crystal & space group & case & theory & remark & result \\
\hline
a-InZnO (In:Zn = 1:3) & - & O atom (bonded to 2 In and 2 Zn at 1.89 to 2.19 Å), quenched, defect-free, sample ID 6 & r²SCAN & such values missed their lab check; a learned potential made the glass & ¹⁷O NMR quadrupolar coupling parameter C_Q 0.63 MHz; asymmetry parameter of the nuclear quadrupole interaction 0.37 \\
fluorine-passivated Si(100)-2×1 surface with one fluorine atom on each dimer atom & - & etch step (*Si)2(*SiF)SnF + HF(g) → (*Si)2SnF2 + *SiHF (HF breaking the Sn-Si dimer bond; Sn in place of the reacting Si atom), A$_{cell}$ = 1.18 nm² & RPBE//r2SCAN+rVV10 & r2SCAN+rVV10 missed its lab check on barriers & activation barrier relative to the adsorbed reactants 1.37 eV \\
the reaction Mo((CH3)3CN)2(N(CH3)2)2(g) + 12 HCOOH(g) → Mo(s) + 2 CH3C(CH2)CH3(g) + 8 CO2(g) + 8 CO(g) + 13 H2(g) + 4 NH3(g) & - & - & r2SCAN+rVV10//rev-vdW-DF2 & this method missed its lab check, putting depositions too far uphill & ΔE$_{el}$ for the reaction 11.52 eV; free energy change of the reaction at 200 °C, 1 bar of each gas -5.48 eV; free energy change of the reaction at 300 °C, 1 bar of each gas -8.36 eV; free energy change of the reaction at 400 °C, 1 bar of each gas -11.27 eV \\
ordered Mg$_{0.5}$Zn$_{0.5}$Se & No. 115 & Li at an interstitial site, ordered alloy & DD-RSH-CAM & a lower state may be missing; this method missed its lab check & highest stable defect charge state 1 e; lowest stable charge state 0.00 e \\
lone zirconium adatom on suspended monolayer 1H-MoSe$_2$ with one Mo and three of its coordinating Se atoms missing, cut from the upper surface & - & at the transition state for crossing the sheet & r2SCAN+rVV10 & - & out-of-plane position relative to the sheet center plane -1.67 Å; Q$_B$(Zr) 1.51 e; Hirshfeld magnetic moment of Zr 0.02 μB; net spin magnetization 0.0 μB; nearest-neighbour Zr–Se distance 2.57 Å; nearest-neighbour Zr–Mo distance 2.75 Å \\
clean aluminum (111) surface & - & reaction CoCp2 → Co(C5H5)* + C5H5* (dissociative adsorption), in-plane supercell area 1.10 nm² & RPBE//r2SCAN+rVV10 & r2SCAN+rVV10 missed its lab check on barriers; a higher saddle may lie on the way; the saddle covers only a later part of the step & activation barrier relative to the adsorbed state 1.36 eV; E$_{TS}$ relative to separated reactants 1.33 eV \\
a-InGaO (In:Ga = 1:5) & - & 108 O atoms, quenched, defect-free, sample ID 8 & HSE06 on r2SCAN geometries & such values missed their lab check; a learned potential made the glass & mean abs(C_Q) of O-17 over all sites 5.08 MHz; ¹⁷O QCC C_Q (mean magnitude over the 94 oxygen atoms coordinated to 3 metal centers) 5.39 MHz; ¹⁷O QCC C_Q (mean magnitude over the 12 oxygen atoms coordinated to 4 metal centers) 2.55 MHz \\
amorphous multicomponent oxide with In, Ga and Zn cations in a mole ratio of 2:3:1 & - & O atom (bonded to 1 In and 2 Ga at 1.86 to 2.30 Å), quenched, defect-free, sample ID 5 & HSE06 on r2SCAN geometries & such values missed their lab check; a learned potential made the glass & ¹⁷O NMR quadrupolar coupling parameter C_Q 6.07 MHz \\